Calculated properties

Task: estimate the DFT-r2SCAN result for Cu (fcc) sigma-7 (321)[-111] symmetric tilt grain boundary with Zr solute (one solute atom per 0.96 nm²) (remark: not checked against measurements).
Answer: segregation energy to the free surface, referenced to a substitutional solute in bulk Cu, without solute migration to another surface site after cleavage (negative favours segregation) -0.46 eV

Task: estimate the PBE0-D3(BJ) on r²SCAN+rVV10 geometries result for the reaction Si-O + CH3OH → Si-OCH3 + H-O of one molecule with one Si-O bond in organosilicate glass (SiCOH) with 25% of the bridging O atoms replaced by CH2 (Si32C16O48H32 supercell) (at one 1.62 Å bond picked as typical, with the attacked Si bonded to 3 O and 1 C, and the leaving O to 2 Si at an angle of 133° to the bond) (remark: the same calculation in r2SCAN+rVV10 missed its lab check on reaction energies; the glass is a bond-switching model).
Answer: product-state energy with the free molecule plus empty glass as the zero of energy (negative = more stable) 1.17 eV

Q: What does r²SCAN+rVV10 give for a neutral Al atom on Ge's site in H/Ge(111) (1.25 nm² cell) (remark: this method missed its lab check)?
A: The E_seg, L8 → L1 (negative if favorable) is 0.12 eV, the segregation energy to the second atomic layer, referenced to the eighth layer (negative if favorable) is 0.07 eV, the energy of segregation from the 8th to the 3rd atomic layer (negative when favoured) is 0.02 eV, the segregation energy from layer 8 to layer 4, negative if favorable is 0.03 eV and the ΔE_seg, L8 → L1 plus desorption of that site's H as ½ H2 (negative if favourable) is 0.39 eV.

Q: What does HSE06 (relaxed in HSE06) give for Cl on O's site in amorphous In-Ga-Zn oxide (In:Ga:Zn = 1:1:2) (at an O site originally bonded to Zn at 1.93 Å, Zn at 2.01 Å, In at 2.08 Å, Zn at 2.11 Å) (remark: a learned potential made the glass; not checked against measurements; one site in one model; includes a lasting rearrangement of the glass)?
A: The Fermi level, counted upwards from the conduction band minimum, at which the ion takes two electrons and parts into a neutral O vacancy and a distant ion (charge +1) is 0.33 eV.

Q: What does DFT-HSE06 give for Te at the P position in ordered Ga0.75Al0.25P (space group #215) (an ordered alloy) (remark: this method missed its lab check)?
A: The most positive stable charge state is 1 e and the lower limit of the stable charge states is 0.00 e.

Q: What does rev-vdW-DF2 give for a bilayer of GaSe-type GaInSe2 (Se-In-Ga-Se from the bottom) on GaSe-type GaInSe2 (Se-Ga-In-Se from the bottom) in AbbA CbbC stacking (sites lettered from the bottom, anions in capitals) (remark: not checked against measurements)?
A: The E_VBM − E_vac (top side) is -5.662 eV and the conduction band minimum relative to the top vacuum level is -4.721 eV.

Q: What does r²SCAN with semicore states give for a Ga atom (bonded to 4 O at 1.82 to 1.90 Å) (the highest in coupling of 4 such) in amorphous Ga-Zn oxide (Ga:Zn = 2:1) (defect-free, quenched sample 7) (remark: such values missed their lab check; a learned potential made the glass)?
A: The quadrupole interaction constant C_Q of the ⁷¹Ga nucleus is 18.6 MHz.

Task: estimate the r²SCAN+rVV10 result for Ir at the Mo position in α-MoTe2 (remark: this charge state isn't settled).
Answer: Ir–Te nearest-neighbour bond length for charge -1 2.64 Å and Ir displacement from the ideal lattice site, charge state -1 0.29 Å

Task: estimate the r²SCAN+rVV10 result for the reaction C2H5* → H* + C2H4(g) (β-hydride elimination; the group's β H atom goes to a surface As atom that is three or more bonds from its site) at two bonded surface atoms (In-C2H5 and bare As) on otherwise uncovered (110) surface of InAs (1.57 nm² cell).
Answer: zero-point vibrational correction to Ea, from the start of the path -0.19 eV

Task: estimate the rev-vdW-DF2 result for Si2Cl6 adsorbed on Si-terminated TaSi2(10-12) precovered with 2.6 N(CH3)2 per nm² (1.53 nm² cell).
Answer: q_ads (Bader) -0.07 e, change in work function due to adsorption 0.15 eV and top harmonic vibrational frequency of the adsorbed species 591 cm^-1

Q: What does r²SCAN on HSE06 geometries give for Ge at the Si position paired with a Si antisite on the N site in β-Si3N4 (charge +2, spin 1/2, on the N site with 3 Si at a mean 1.74 Å, about Cs symmetry, nucleus: N with 3 Si at 1.72 to 1.79 Å, 2.5 Å from the atom with the most spin, mean of 2 alike)?
A: The quadrupolar coupling constant CQ for nitrogen-14 is -1.24 MHz and the Voronoi spin population of the atom is 0.040 electrons.

Task: estimate the r²SCAN with semicore states result for an In atom (bonded to 6 O at 2.09 to 2.40 Å) in amorphous indium gallium oxide with an atomic In:Ga ratio of 2:1 (defect-free, quenched sample 3) (remark: such values missed their lab check, which had only other elements; a learned potential made the glass).
Answer: QCC C_Q for In-115 -200 MHz

Task: estimate the rev-vdW-DF2 result for a 4-atom Mg cluster adsorbed on H-passivated Si(100)-2×1, one H bonded to every dimer atom (lowest form found, unreacted with the surface) (remark: the same calculation in r2SCAN+rVV10 missed its lab check; the intact adatom is only metastable; rests on an intact structure that is metastable against reacting with the surface).
Answer: binding energy per atom relative to isolated adatoms (positive = bound) 0.16 eV and detachment energy of one atom to an isolated adatom 0.16 eV

Task: estimate the r²SCAN-D4//ωB97X-D3(BJ) result for the product complex of the gas-phase ligand exchange Ga(CH3)3 + Al(N(CH3)2)3 → Ga(N(CH3)2)(CH3)2 + Al(N(CH3)2)2(CH3) (singlet) (remark: not checked against measurements).
Answer: relative enthalpy at 298 K (vs. separated reactants) -195.4 kJ/mol

Task: estimate the harmonic transition-state theory on r²SCAN+rVV10//rev-vdW-DF2 result for HI* dissociation into H* and I* on CO-covered Rh(111) (CO coverage 9.9 nm⁻²) (1.01 nm² cell) (remark: the same calculation in rev-vdW-DF2 missed its lab check on clean surfaces' barriers; any barrier to entering the layer is left out; the slab's lower magnetic state isn't used).
Answer: log10 of the reactive sticking probability at 300 °C, assuming no blocking by the layer -1.0

Task: estimate the DFT-PBEsol result for (Y, Nb) co-doped monoclinic HfO2 (P21/c) with 6.25% Y and 6.25% Nb on the cation sites (clamped to the polar phase's (001) plane at +2% biaxial strain, in its own lowest orientation, one quasi-random Hf28Y2Nb2O64 cell) (remark: not checked against measurements).
Answer: energy difference from the polar Pca2_1 film, E − E_film(Pca2_1) -83.8 meV per formula unit

Task: estimate the HSE06 ΔSCF on r²SCAN+rVV10 geometries result for a V atom (in C6H18N3V; bonded to 3 N, and to O of the surface) of the adsorbed product of the step O-H* + V(NMe2)4 → O-V(NMe2)3* + HNMe2 on hydroxylated α-cristobalite SiO2(101) (single silanols, 4.9 OH/nm²) (coverage 0.61 per nm²) (remark: not checked against measurements; the product may have lower forms; about the mean of a spin-split line; less sure for a transition metal in a compound).
Answer: V 2p3/2 core-level shift relative to V bonded to O and 3 Cl in gas-phase VOCl3 -4.65 eV

Q: What does binary-encounter-Bethe (BEB) theory on G0W0 levels//ωB97X-D3(BJ) give for gaseous LaCl3(OMe2) (name: trichloro(dimethyl ether)lanthanum) (remark: not checked against measurements)?
A: The maximum total electron-impact ionization cross section is 23.5 Å² and the E(σ_max) for electron-impact ionization is 70 eV.

Task: estimate the r²SCAN+rVV10//rev-vdW-DF2 result for the reaction Al(CH3CH(CH2)CH3)I* → Al(CH3CH(CH2)CH3)* + I* on Al/Cu-terminated η2-CuAl(001) (axes b < c < a) (remark: this method puts whole depositions too far uphill).
Answer: reaction energy at infinite separation of the adsorbed species 0.05 eV

Task: estimate the DFT-r2SCAN result for an O atom (neighbours Zn at 1.95 Å (which has 4 O), In at 2.08 Å (5 O), In at 2.08 Å (5 O); 3.44 Å from the defect) at an O vacancy with one H 3.2 Å away (charge 0; as H on metal; the missing O was bonded to 3 In and 1 Ga; the metals nearest to the vacant site are In at 1.9 Å, Zn at 2.1 Å, In at 2.3 Å, Ga at 3.0 Å and Ga at 3.5 Å) in amorphous InGaZnO4 of low density (5.53 g/cm³) (remark: not checked against measurements; a learned potential made the glass; this form is never the stable one in HSE06).
Answer: ¹⁷O Fermi contact term -50.4 MHz, smallest-magnitude ¹⁷O A-tensor principal component -40.1 MHz, ¹⁷O HFC tensor principal value of intermediate magnitude -40.3 MHz and ¹⁷O hyperfine principal value (largest in magnitude) -70.8 MHz

Q: What does HSE06 on r²SCAN geometries give for a Zn atom (with a share of the trapped electrons; neighbours O at 1.94, 2.02 and 2.20 Å; nearest metal Ga at 2.60 Å; 1.49 Å from the defect) at an O vacancy (charge 0; the missing O was bonded to 1 Ga and 3 Zn; nearest metals Zn at 1.5 Å, Ga at 1.7 Å, Zn at 2.2 Å, Zn at 2.2 Å and Zn at 3.3 Å) in amorphous gallium zinc oxide with an atomic Ga:Zn ratio of 1:2 (remark: such values missed their lab check; a learned potential made the glass)?
A: The electric quadrupole interaction constant C_Q(⁶⁷Zn) is 23.0 MHz and the quadrupolar asymmetry is 0.62.

Q: What does dielectric-dependent r²SCAN hybrid on r²SCAN geometries give for Ta_Si at the Si core of the 90° Shockley partial dislocation in SiC (space group #216) (Burgers vector 1/6⟨112⟩, line along ⟨110⟩, glide plane (111), core structure: glide set, with the double-period reconstruction, one defect per 12.3 Å of line) (remark: the same calculation in r2SCAN missed its lab check in Si)?
A: The defect–dislocation binding energy for q = +1, positive for attraction is 0.92 eV.

Q: What does r²SCAN+rVV10 give for a short-circuited TiN(111)/Hf0.5Zr0.5O2(001)/TiN(111) capacitor with a polar Pca2_1 film and Ti-terminated electrodes (8 cation planes thick, ordered alloy, rock-salt TiN strained to fit the film, abrupt single-domain model, polarization counted from cubic fluorite, with Al in place of the metal of the electrode's first plane at its top interface, polarized away from the top interface) (remark: not checked against measurements; the film became distorted at an interface; the reference film became distorted at an interface)?
A: The modification-induced shift of the top electron barrier height relative to the unmodified interface is -0.12 eV.

Task: estimate the rev-vdW-DF2 result for an ordered monolayer of the phosphonic acid C6H7O3P (R-PO(OH)2 → RPO3H* + H*, R = phenyl, H* on a surface anion) on bare MgO(100) (3.79 molecules per nm², 2 per cell) (remark: this kind of calculation missed its lab check; such tilts were far too large; protons moved, so the layer isn't quite the equation's product; the molecules pull a cation off the surface, and may etch it).
Answer: average angle between the molecular tails and the surface normal 17 deg

Q: What does LAK on r²SCAN geometries give for an O atom (bonded to 1 In and 2 Ga at 1.86 to 2.09 Å) (the higher in coupling of 2 such) in amorphous indium gallium oxide with an atomic In:Ga ratio of 1:2 (defect-free, quenched sample 8) (remark: such values missed their lab check; a learned potential made the glass)?
A: The oxygen-17 quadrupolar coupling C_Q is 4.45 MHz.

Q: What does RPBE//rev-vdW-DF2 give for the CH3N adsorbate on Pt(111) (remark: the same calculation in rev-vdW-DF2 missed its lab check)?
A: The formation energy taking CH4(g), NH3(g) and H2(g) as reference states is 1.67 eV.

Q: What does DFT-r2SCAN give for N bound to the Co vacancy in CoSi (space group #198) (N next to 3 Si and 1 Co) (remark: rough, from a coarse k-mesh)?
A: The defect relaxation volume is 2.8 Å³.

Task: estimate the rev-vdW-DF2 result for an ordered monolayer of the phosphonic acid C12H24F3O3P (R-PO(OH)2 → RPO3H* + H*, R = 12,12,12-trifluorododecyl, H* on a surface anion) on clean monoclinic ZrO2(-111) (4.51 molecules per nm², 2 per cell) (remark: this kind of calculation missed its lab check; a proton has passed between the heads, so the equation gives their average form).
Answer: monolayer thickness (top atom of the uncoated surface to top atom of the molecules, excluding H) 16.1 Å

Q: What does RPBE on r²SCAN+rVV10 geometries give for a shorted capacitor of polar (Pca21) Hf0.5Zr0.5O2 (001) on Ti-ended TiN(111) and under Al(111) (8 cation planes thick, ordered alloy, rock-salt TiN and fcc Al strained to fit the film, abrupt single-domain model, polarization counted from cubic fluorite, polarized away from the top interface) (remark: not checked against measurements; the top electrode is strained by up to 6.9%; an electrode reconstructed; the film became distorted at an interface)?
A: The out-of-plane electric field in the film (negative when opposite to the polarization) is -4.9 MV/cm.

Q: What does r²SCAN+rVV10 on r²SCAN geometries give for an extra Au atom in hydrogenated amorphous silicon carbonitride (SiCN:H) with 39% H (mean over cells' lowest sites) (remark: not checked against measurements; the glass is a bond-switching model)?
A: The ε(+/-) − Ev is 1.46 eV.

Task: estimate the HSE06 on r²SCAN geometries result for an O atom (bonded to 1 In and 2 Ga; 2.88 Å from the defect) at interstitial H (charge -1; as H on metal; nearest metals Ga at 1.6 Å, Zn at 2.2 Å, Zn at 2.6 Å, Ga at 3.1 Å and Ga at 3.2 Å) in amorphous InGaZnO_x (In/Ga/Zn molar ratio 1/2/1) (remark: such values missed their lab check; a learned potential made the glass; usually not the lowest form at this charge; includes a lasting rearrangement of the glass).
Answer: oxygen-17 quadrupolar coupling C_Q 6.13 MHz

Task: estimate the HSE06 ΔSCF on r²SCAN+rVV10 geometries result for a surface Hf atom (bonded to 4 F and 4 O; 2.2 Å below the adsorbate-free surface's top heavy atom) beside intact adsorbed BuSH on fluorinated monoclinic HfO2(-111), with 18.3 F per nm² (coverage 0.76 per nm²) (remark: its lab check passed, but had no case like this; the surface is metastable, as it has a lower form; a bond of the surface opens; less sure for a transition metal in a compound).
Answer: binding energy offset of the hafnium 4f7/2 photoemission peak from the substrate's own peak 0.99 eV